Task: estimate the mBEEF result for a neutral Nb-on-Al antisite (next to 8 Al and 4 Mo) in TiNbMo2Al12 in I4/mmm (32-atom cell, from the pure elements) (remark: doubtful: it includes the strain energy of another functional's geometry).
Answer: energy of formation 0.55 eV

Task: estimate the LAK result for a neutral Sn-on-Ir antisite in Sc3Ir2NiSn3 in P31m (27-atom cell, from the pure elements) (remark: doubtful: it includes the strain energy of another functional's geometry).
Answer: energy of formation 3.03 eV

Q: What does GGA-PBEsol give for neutral hydrogen in an interstitial position in Cs2ZrO3 in Cmcm (36-atom cell, from the pure elements) (remark: doubtful)?
A: The energy of formation is 1.90 eV.

Q: What does GGA-PBEsol give for a neutral sulfur vacancy defect (site 5 of 5) in Mg2Cd3S5 in R3m (30-atom cell, from the pure elements)?
A: The energy of formation is 3.61 eV.

Task: estimate the MACE-MPA-0 (machine-learned potential) result for a neutral iridium vacancy defect in K2CuIrH6 in P-3m1 (60-atom cell, from the pure elements) (remark: doubtful: the cell's symmetry or starting geometry may have kept it from a lower structure).
Answer: energy of formation 3.52 eV

Task: estimate the GGA-PBEsol result for neutral antisite tellurium on the silver sublattice (5-fold site) in Ag3TeS3 in P2_1/m (28-atom cell, from the pure elements).
Answer: energy of formation 0.35 eV

Q: What does GGA-PBEsol give for a neutral Sb vacancy in CaPt7Sb2P2 in I4/mmm (24-atom cell, from the pure elements)?
A: The energy of formation is 2.68 eV.

Q: What does MS0 give for a neutral palladium vacancy defect in Mg6IrPd2 in P-3m1 (36-atom cell, from the pure elements) (remark: doubtful: it includes the strain energy of another functional's geometry)?
A: The energy of formation is 2.22 eV.